formula	symmetry	case	functional	remark	formation enthalpy [eV]
intermetallic Ti7Al6	R-3m	neutral titanium-site vacancy (14-fold site), Ti-rich limit, 52-atom supercell	DFT-r2SCAN	-	2.25
Sr2PtI	P21/m	neutral Sr vacancy (7-fold site), 32-atom cell, from the pure elements	PET-MAD-S 1.6 (machine-learned potential)	-	1.62
hcp Cd	P63/mmc	neutral C interstitial, 36-atom cell, from the pure elements	DFT-r2SCAN	-	3.97
intermetallic RhPdCu6	P4/mmm	neutral copper-site vacancy (next to 8 Cu and 4 Pd), 32-atom simulation cell, with respect to the elemental phases	MACE-MPA-0 (machine-learned potential)	-	1.10
MgSc6HfN8 (magnesium scandium hafnium nitride)	C2/m	neutral nitrogen-site vacancy (next to 1 Mg and 5 Sc), 48-atom simulation cell, with respect to the elemental phases	r2SCAN+SOC	doubtful: it includes the strain energy of another functional's geometry	3.76
Sc3Ir2Ga3	P31m	neutral Ir-on-Sc antisite, 24-atom cell, from the pure elements	DFT-r2SCAN	-	1.31
intermetallic TiTa3	P4/mmm	neutral tantalum-site vacancy (next to 4 Ta and 4 Ti), Ti-rich limit, 32-atom supercell	r2SCAN+SOC	doubtful: it includes the strain energy of another functional's geometry	2.61
Pt3SnS3Se5	Pm	neutral antisite tin on the platinum sublattice (next to 3 S and 3 Se), 24-atom simulation cell, with respect to the elemental phases	r2SCAN+D3(BJ)-ATM+SOC	doubtful: it includes the strain energy of another functional's geometry	0.04
BaAg3Te3 (barium silver telluride)	R-3	neutral tellurium-site vacancy, 28-atom simulation cell, with respect to the elemental phases	DFT-PBEsol	-	0.84
intermetallic Pt2PdCu3	P4/mmm	neutral antisite palladium on the copper sublattice (next to 4 Cu and 8 Pt), 54-atom simulation cell, with respect to the elemental phases	DFT-HSE06	doubtful: it includes the strain energy of another functional's geometry	0.43
BaFeRhP2 (barium iron rhodium phosphide)	I-4m2	neutral barium-site vacancy, 25-atom simulation cell, with respect to the elemental phases	vdW-DF-cx	doubtful: it includes the strain energy of another functional's geometry	3.32
FrAgF5 (francium silver fluoride)	C2/m	neutral copper interstitial, 28-atom simulation cell, with respect to the elemental phases	PET-MAD-S 1.6 (machine-learned potential)	-	-1.96
Y6VO12 (yttrium vanadium oxide)	R-3	neutral oxygen-site vacancy (next to 4 Y), 38-atom simulation cell, with respect to the elemental phases	DFT-PBEsol	-	0.11
CdTiTeO6	P312	neutral O vacancy, 27-atom cell, from the pure elements	r2SCAN+rVV10	-	2.90
Co6AlGe (cobalt aluminum germanide)	P4/mmm	neutral antisite aluminum on the germanium sublattice, 32-atom simulation cell, with respect to the elemental phases	DFT-PBEsol	-	-0.56
intermetallic ZrTi3Zn8	P3m1	neutral zinc-site vacancy (site 1 of 4), 36-atom simulation cell, with respect to the elemental phases	DFT-r2SCAN	-	1.83